formula & space group & system & functional & remark & result \\
\hline
single Mo adatom on the Al-terminated C2/m Al$_{8}$Mo$_{3}$(001) surface & - & lowest-energy termination of the ideal cut, indices refer to the β = 101° cell & RPBE & the same calculation in r2SCAN missed its lab check on pure metals' adatoms; uses lower magnetic states in which it wasn't relaxed & migration energy E$_{m}$ for motion along [0-10] 1.17 eV; activation energy for diffusion along [0-10] (formation + migration), stoichiometric crystal at 300 °C 1.82 eV \\
WSi2 & I4/mmm & Ni migration by the vacancy mechanism, on W's site, paired with a vacancy of W & r2SCAN meta-GGA & not checked against measurements; an upper bound; activation energies built on it missed their lab check & migration barrier within the (001) plane 6.87 eV; upper limit on the migration energy for diffusion in all three dimensions 7.24 eV; highest saddle-point energy for solute jumps, relative to the most stable solute–vacancy pair 2.87 eV \\
ZrN & Fm-3m & Pt migration by the interstitial mechanism & RPBE on r²SCAN geometries & not checked against measurements & activation energy for migration in three dimensions 1.73 eV; solution energy at the highest saddle point, relative to bulk Pt 9.58 eV; energy cost of the true interstitial over the most stable form, where it replaces a host atom on its site 1.30 eV; migration barrier for purely interstitial diffusion, without occupying a host lattice site 0.43 eV \\
C54 Si$_{2}$Ti & Fddd, no. 70 & vacancy-assisted diffusion of substitutional Au on Ti sites, path: the lowest for long-range travel along one line & r2SCAN meta-GGA & not checked against measurements & E$_{mig}$ 4.42 eV \\
tetragonal MoSi$_{2}$ (molybdenum silicide) & I4/mmm, no. 139 & interstitial Ag (Ag$_\text{i}$) diffusion & optB86b-vdW on r²SCAN geometries & not checked against measurements & migration barrier within the (001) plane 2.47 eV; activation energy for migration in three dimensions 3.08 eV \\
orthorhombic NiSi (nickel silicide) & Pnma, no. 62 & interstitial Ag (Ag$_\text{i}$) diffusion, c > a > b & RPBE on r²SCAN geometries & not checked against measurements & migration barrier E$_{m}$ (∥ [010]) 2.05 eV; migration barrier within the (100) plane 2.22 eV; activation energy for migration in three dimensions 2.32 eV; solution energy at the highest saddle point, relative to bulk Ag 4.65 eV \\
diffusion of the O vacancy in bulk corundum Al2O3 & - & charge state 0 & DFT (PBEsol) & not checked against measurements; not relaxed in its magnetic state & E$_{mig}$ 4.15 eV \\
hexagonal ZrB$_{2}$ (zirconium boride) & P6/mmm, no. 191 & vacancy-mediated migration of Ru, substitutional on the Zr site, paired with V_Zr & RPBE on r²SCAN geometries & not checked against measurements; an upper bound; activation energies built on it missed their lab check & migration barrier within the (001) plane 4.95 eV; upper limit on the migration energy for diffusion in all three dimensions 7.35 eV; highest saddle-point energy for solute jumps, relative to the most stable solute–vacancy pair 3.80 eV \\
HfSi2 & Cmcm & Hf on Si's site paired with one Si vacancy & r2SCAN meta-GGA & this method missed its lab check on diffusion in compounds & migration energy along a 1.33 eV; E$_{a}$ for diffusion ∥ a, including the formation energy, stoichiometric material at 300 °C 5.40 eV; migration energy along a, referenced to the lowest-energy metastable state on the migration path 1.20 eV; E$_{m}$ along b 2.21 eV; b-axis diffusion activation energy, E$_{f}$ + E$_{m}$, stoichiometric crystal at 300 °C 6.27 eV; E$_{m}$ along c 1.35 eV \\
the Al vacancy on Al-terminated C15 Al2Lu(111) & - & ideal cut, lowest-energy termination & RPBE & the same calculation in r2SCAN missed its lab check on pure metals' adatoms & energy barrier to migration 0.67 eV; Arrhenius activation energy for diffusion (formation + migration), stoichiometric material at 300 °C 1.58 eV \\
fcc Ir & Fm-3m & Ag migration by the vacancy mechanism, path: the lowest for long-range travel, on Ir's site, paired with a vacancy of Ir & r2SCAN meta-GGA & - & E$_{mig}$ 2.70 eV \\
hcp Ru & P6$_{3}$/mmc, no. 194 & vacancy-assisted diffusion of substitutional In on Ru sites, path: the lowest for long-range travel & r2SCAN meta-GGA & - & E$_{mig}$ 2.58 eV \\
cubic CoSi$_{2}$ (cobalt silicide) & Fm-3m, no. 225 & vacancy-mediated migration of Mo, substitutional on the Co site, paired with V_Co & PBEsol on r²SCAN geometries & not checked against measurements; a structure wasn't relaxed in its final electronic state; an upper bound; activation energies built on it missed their lab check & activation energy for migration in three dimensions 2.44 eV; highest saddle-point energy for solute jumps, relative to the most stable solute–vacancy pair 1.28 eV \\
diffusion of the Sc self-interstitial along the Σ11 (113)[1-10] symmetric tilt grain boundary in L12 Al3Sc & - & - & DFT (PBEsol) & not checked against measurements; a path might leave an antisite behind; may depend on the cell's width & ΔE$_{m}$ ([33-2]) 2.72 eV \\
C-type O$_{3}$Y$_{2}$ & - & interstitial As (As$_\text{i}$) diffusion, path: the lowest for long-range travel, charge -1 & HSE06 hybrid DFT & not checked against measurements & E$_{mig}$ 1.19 eV \\